Calculated properties

Calculations on dimethylaminosilane on a clean aluminum (111) surface (associative (non-dissociative) adsorption at 0.91 nm⁻²) with r2SCAN+rVV10 yield a work function change on adsorption of -1.01 eV.